We ran DFT (r2SCAN) on ScCd3 (space group P63/mmc) and found that its G is 28 GPa and its Young's modulus is 75 GPa. We ran DFT (r2SCAN) on pyroxene-type GaBiO3 and found that its crystal density is 7.77 g/cm^3, its energy relative to the most stable decomposition products is 16 meV atom⁻¹ and its cohesive energy is 4.38 eV atom⁻¹. We ran r2SCAN, harmonic on triclinic CuGe12Si16P3 (space group P1) and found that its lowest zone-center optical phonon frequency from r2SCAN (imaginary modes shown as negative) is 79 cm^-1, its r2SCAN frequency of the highest-lying Γ phonon before the LO-TO correction is 500 cm^-1, its lowest r2SCAN vibrational frequency among modes that double the unit cell (negative for an imaginary mode) is 52 cm^-1, its phonon ω_min (r2SCAN, negative if imaginary, else 0) is 0 cm^-1, its maximum phonon energy ħω_max (r²SCAN) is 500 cm^-1 and its avg. phonon freq. (DFT, r2SCAN) is 271 cm^-1. We ran DFT (r2SCAN) on TiWNi6 (space group P-6m2) and found that its magnetic moment per atom is 0.00 μB per atom. We ran DFT (r2SCAN) on N(i) in m-Ni4B3 and found that its interstitial nitrogen binding energy is -2.23 eV, its ΔV_rel(N_i) is 9.0 Å3 and its total magnetic moment of the cell with one extra N atom relative to the pristine cell is 0.00 Bohr magnetons. When monoclinic Sc5TeSe5 (space group C2/m) is calculated with DFT (r2SCAN), the magnetic moment per atom is 0.00 μB per atom. When monoclinic ordered Ba0.25Sr0.75Ag (space group Pm) is calculated with DFT (r2SCAN), the formation energy from the elements is -0.28 eV atom⁻¹. When In2TeSe2 (space group I41md) is calculated with r2SCAN+rVV10, the compression modulus is 18 GPa.